A Ga atom (bonded to 5 O; 2.01 Å from the defect) at an O vacancy (charge +2; the missing O was bonded to 2 In and 2 Ga; nearest metals Ga at 2.0 Å, Ga at 2.3 Å, In at 2.5 Å, In at 2.5 Å and Ga at 3.0 Å) in a-InGaZnO4 obtained at a quenching rate of 3 K ps⁻¹ was studied in DFT-r2SCAN (remark: not checked against measurements; a learned potential made the glass; without the cell's charged background, about 0.2 eV higher per unit of positive charge; with the core hole its sign may differ), where its Ga 1s binding energy shift in the initial-state approximation, relative to the Ga mean in the pristine film equals 0.23 eV and its initial-state chemical shift of the Ga 1s XPS binding energy from the same atom's defect-free value equals 0.22 eV. Within DFT-r2SCAN, a Ga atom (bonded to 4 O; to 5 O without the defect; 3.73 Å from the defect) at an O vacancy (charge 0; the missing O was bonded to 3 In and 1 Zn; nearest metals In at 1.9 Å, In at 2.0 Å, In at 2.4 Å, Zn at 2.7 Å and Ga at 3.6 Å) in amorphous In-Ga-Zn-O (In:Ga:Zn = 4:1:1) (remark: not checked against measurements; a learned potential made the glass; it may ionize in a larger cell; with the core hole its sign may differ) is found to have a Ga 1s binding energy shift in the initial-state approximation, relative to the Ga mean in the pristine film of 0.21 eV and an initial-state chemical shift of the Ga 1s XPS binding energy from the same atom's defect-free value of 0.09 eV. A Ga atom (bonded to 4 O; 3.22 Å from the defect) at an O vacancy holding one H (charge +1; as H on metal; the missing O was bonded to 1 In, 1 Ga and 2 Zn; nearest metals Ga at 1.8 Å, Zn at 1.9 Å, In at 2.4 Å, Zn at 2.6 Å and Ga at 3.6 Å) in amorphous In-Ga-Zn oxide (In:Ga:Zn = 1:3:2) was studied in DFT-r2SCAN (remark: not checked against measurements; a learned potential made the glass; without the cell's charged background, about 0.2 eV higher per unit of positive charge; with the core hole its sign may differ), where its Ga 1s binding energy shift in the initial-state approximation, relative to the Ga mean in the pristine film equals -0.04 eV and its initial-state chemical shift of the Ga 1s XPS binding energy from the same atom's defect-free value equals -0.13 eV. A Ga atom (with a share of the trapped electrons; neighbours O at 1.83, 1.88 and 1.98 Å; nearest metal Ga at 2.44 Å; 1.7 Å from the defect) at an O vacancy holding one H (charge -1; as H on metal; the missing O was bonded to 3 Ga; nearest metals Ga at 1.5 Å, Ga at 1.7 Å, Ga at 1.9 Å, Ga at 3.3 Å and Ga at 3.5 Å) in gallium zinc oxide (amorphous, 5 Ga per 1 Zn) was studied in DFT-r2SCAN (remark: not checked against measurements; a learned potential made the glass; metals trap two of the electrons, and in HSE06 such forms are almost never as stable as charge +1; without the cell's charged background, about 0.2 eV higher per unit of positive charge; with the core hole its sign may differ), where its Ga 1s binding energy shift in the initial-state approximation, relative to the Ga mean in the pristine film equals -0.15 eV and its initial-state chemical shift of the Ga 1s XPS binding energy from the same atom's defect-free value equals -0.33 eV. A Ga atom (bonded to 4 O; 2.44 Å from the defect) at interstitial H (charge -1; as a hydroxyl; nearest metals Ga at 2.4 Å, In at 2.4 Å, Ga at 2.4 Å, In at 2.7 Å and Ga at 2.7 Å) in indium gallium oxide (amorphous, 2 In per 1 Ga) was studied in DFT-r2SCAN (remark: not checked against measurements; a learned potential made the glass; the structure isn't a minimum in HSE06; metals trap two of the electrons, and in HSE06 such forms are almost never as stable as charge +1; without the cell's charged background, about 0.2 eV higher per unit of positive charge; with the core hole its sign may differ), where its Ga 1s binding energy shift in the initial-state approximation, relative to the Ga mean in the pristine film equals -0.01 eV and its initial-state chemical shift of the Ga 1s XPS binding energy from the same atom's defect-free value equals -0.09 eV. Within DFT-r2SCAN, a Ga atom (neighbours O at 1.84, 1.91, 2.07 and 2.15 Å; H at 1.68 Å; nearest metal Zn at 2.94 Å; 1.68 Å from the defect) at an O vacancy holding one H (charge -1; as H on metal; the missing O was bonded to 1 In, 1 Ga and 1 Zn; nearest metals Ga at 1.9 Å, Zn at 1.9 Å, In at 2.2 Å, In at 3.5 Å and Ga at 3.5 Å) in amorphous In-Ga-Zn-O (In:Ga:Zn = 2:1:2) (remark: not checked against measurements; a learned potential made the glass; it may ionize in a larger cell; metals trap two of the electrons, and in HSE06 such forms are almost never as stable as charge +1; without the cell's charged background, about 0.2 eV higher per unit of positive charge; with the core hole its sign may differ) is found to have a Ga 1s binding energy shift in the initial-state approximation, relative to the Ga mean in the pristine film of 0.47 eV and an initial-state chemical shift of the Ga 1s XPS binding energy from the same atom's defect-free value of 0.52 eV. Within DFT-r2SCAN, a Ga atom (bonded to 5 O; 3.69 Å from the defect) at interstitial H (charge +1; as a hydroxyl; nearest metals Ga at 2.3 Å, Ga at 2.3 Å, Ga at 2.8 Å, Ga at 2.8 Å and Ga at 3.2 Å) in amorphous form of Ga2O3 (remark: not checked against measurements; a learned potential made the glass; without the cell's charged background, about 0.2 eV higher per unit of positive charge; with the core hole its sign may differ) is found to have a Ga 1s binding energy shift in the initial-state approximation, relative to the Ga mean in the pristine film of -0.48 eV and an initial-state chemical shift of the Ga 1s XPS binding energy from the same atom's defect-free value of 0.04 eV. A Ga atom (bonded to 4 O; 3.04 Å from the defect) at an O vacancy holding one H (charge -1; as H on metal; the missing O was bonded to 2 Ga and 1 Zn; nearest metals Ga at 1.3 Å, Ga at 2.0 Å, Zn at 2.1 Å, Ga at 3.1 Å and Ga at 3.3 Å) in gallium zinc oxide (amorphous, 2 Ga per 1 Zn) was studied in DFT-r2SCAN (remark: not checked against measurements; a learned potential made the glass; metals trap two of the electrons, and in HSE06 such forms are almost never as stable as charge +1; without the cell's charged background, about 0.2 eV higher per unit of positive charge; with the core hole its sign may differ), where its Ga 1s binding energy shift in the initial-state approximation, relative to the Ga mean in the pristine film equals 0.44 eV and its initial-state chemical shift of the Ga 1s XPS binding energy from the same atom's defect-free value equals -0.14 eV.